compound  space group  case  theory  remark  heat of formation [eV atom⁻¹]
Ti2ZrN  #65  -  r2SCAN meta-GGA  -  -1.13
Ga2ScLuO6  #147  -  r2SCAN meta-GGA  -  -3.01
BiAuO2  #12  -  DFT-LDA  doubtful: it includes the strain energy of another functional's geometry  -0.90
Sb2CuCS2  #156  -  DFT-LDA  doubtful: it includes the strain energy of another functional's geometry  0.36
KTlInF7  Imma  Imm2 order with 0% unlike pairs  GGA-PBEsol  -  -2.32
NbRh6Ga  P4/mmm  -  r2SCAN-L  doubtful: it includes the strain energy of another functional's geometry  -0.42
ordered W0.5Mo0.5Ru  #123  -  rMS-RPBEl  -  0.06
CrCu3  Pm-3m  -  PET-OMat-S (machine-learned potential)  not the ground state  0.24
Sn2NiAg5  #160  -  HSE06 hybrid DFT  doubtful: it includes the strain energy of another functional's geometry  0.03
Ti4SnSb  P-6m2  -  r2SCAN meta-GGA  -  -0.40
ordered ZrSe1.2Te0.8  #164  -  HSE06 hybrid DFT  doubtful: it includes the strain energy of another functional's geometry  -1.35
Al5NiCoTa  #25  -  HSE06 hybrid DFT  -  -0.30